DFT results

| formula | space group | expt. | theory | computed E_g [eV] |
|---|---|---|---|---|
| TiInYO₅ | Pnma | - | HSE06 | 4.24 |
| HgAgLaCaO₄ | P2/c | - | HSE06 | 3.74 |
| AlCuBPN₄ | I-4 | - | r²SCAN+rVV10 | 2.60 |
| rock-salt tin(II) telluride | - | band gap = 0.18 eV (NaCl type, 300 K) | HSE06 | 0.17 |